NiPd3Sn4Sr2 (No. 115) by r2SCAN → formation enthalpy -0.65 eV per atom
C14H20N6NiS4 (No. 2) by r2SCAN+rVV10 → shear modulus 4.2 GPa, Young's modulus E 11.4 GPa, negative ratio of transverse to axial strain 0.35, mass density 1.53 g/cc, bulk modulus of elasticity 11.4 GPa, A^U 12
CrFeGaTi (No. 216) by r2SCAN shifted to the HSE06 gap → refractive index extrapolated to infinite wavelength 4.27, ε∞ 18.2, index of refraction n for 589 nm light 5.29, direct absorption edge (α = 1 μm⁻¹) 1.92 eV, theoretical energy difference ΔE (absorption onset minus band gap) 1.02 eV, direct absorption edge (α = 10 μm⁻¹) 2.37 eV
F6Fr2NaTi (No. 12) by r2SCAN+U → ΔE to next VB (same spin) 0.13 eV
Ba3Mn2O5F2 (I4/mmm) by HSE06 → max. abs. magnetic moment per Mn atom (within atomic spheres) 3.30 μB
GaSn2Zn (No. 160) by r2SCAN → real relative permittivity (n² − k²) at 633 nm -25, Im(ε) at 633 nm 21
In2Sn7 (No. 162) by r2SCAN → L* 94, a* (CIELAB colour) -1, yellowness (b*) 0.00, C* 1
FeMo3V3 (No. 11) by r2SCAN → magnetic moment per atom 0.00 μB per atom
Au3Er (No. 59) by r2SCAN → absorptive part of the interband relative permittivity at 0.5 eV 67, absorptive part of the interband relative permittivity at 0.75 eV 71, absorptive part of the interband relative permittivity at 1 eV 37, absorptive part of the interband relative permittivity at 1.25 eV 24, absorptive part of the interband relative permittivity at 1.5 eV 18, absorptive part of the interband relative permittivity at 2 eV 15
Cr3NiO24S6 (No. 146) by r2SCAN+U → m(Ni) -1.75 μB
NiB4O7 (Cmcm) by r2SCAN+U → average spin moment per Ni atom including induced moments 2 μB
CoCsNpSe3 (No. 63) by r2SCAN+rVV10 → magnitude of the Co quadrupole coupling constant 25.5 MHz, highest Co NQR frequency 5.25 MHz
Pd9Ta2Y (No. 123) by r2SCAN → ħω_p 2.24 eV, rms Fermi velocity ⟨v_F²⟩^(1/2) 1.86 ×10⁵ m/s, figure of merit ρ0λ 21.7 ×10⁻¹⁶ Ω m², lowest plasma frequency ωp 1.73 eV, maximum Drude plasma frequency 2.46 eV, resistivity–mean free path product along the best axis 18.0 ×10⁻¹⁶ Ω m²
Au4Ga (No. 65) by r2SCAN → mean Bader basin volume V_Bader of Au 20.0 Å³, mean Bader basin volume V_Bader of Ga 12.1 Å³
Ba3Ga2GeSn (No. 44) by r2SCAN → number of 5s electrons per tin atom in filled states 1.5, centroid of the occupied Sn 5s PDOS (EF = 0) -7.11 eV, number of 5p electrons per tin atom in filled states 3.6, centroid of the occupied Sn 5p PDOS (EF = 0) -1.76 eV, number of 4s electrons per germanium atom in filled states 1.5, centroid of the occupied Ge 4s PDOS (EF = 0) -7.98 eV
As4Ba2Pd3Sc (No. 115) by r2SCAN → cell volume per atom 22.1 Å3/atom